Q: What does r2SCAN meta-GGA give for an O atom (bonded to 3 In and 1 Ga; 3.34 Å from the defect) at an O vacancy (charge +2; the missing O was bonded to 3 In and 1 Ga; nearest metals Ga at 2.1 Å, In at 2.3 Å, In at 2.6 Å, In at 2.6 Å and Ga at 3.3 Å) in a-InGaZnO4 at a low density of 5.53 g/cm³ (remark: not checked against measurements; a learned potential made the glass; includes a lasting rearrangement of the glass; without the cell's charged background, about 0.2 eV higher per unit of positive charge; with the core hole its sign may differ)?
A: The initial-state O 1s core-level shift (CLS) from the mean O binding energy in the defect-free film is 0.18 eV and the initial-state O 1s core-level binding energy shift relative to the same atom in the defect-free structure is 0.22 eV.